{"compound": "trigonal CoPd", "space_group": "P3m1", "method": "PBE", "c-axis Drude plasma frequency [eV]": 4.704, "directionally averaged resistivity–mean free path product [10⁻¹⁶ Ω m²]": 7.746, "ρ_0λ within the basal plane [10⁻¹⁶ Ω m²]": 6.338, "c-axis resistivity–mean free path product [10⁻¹⁶ Ω m²]": 13.94}
{"compound": "tetragonal AgPt₂Ti", "space_group": "P4/mmm", "system": "keeping the TiAgAl₂ lattice", "method": "PBEsol", "c-axis Drude plasma frequency [eV]": 4.293, "directionally averaged resistivity–mean free path product [10⁻¹⁶ Ω m²]": 11.28, "ρ_0λ within the basal plane [10⁻¹⁶ Ω m²]": 14.43, "c-axis resistivity–mean free path product [10⁻¹⁶ Ω m²]": 7.848}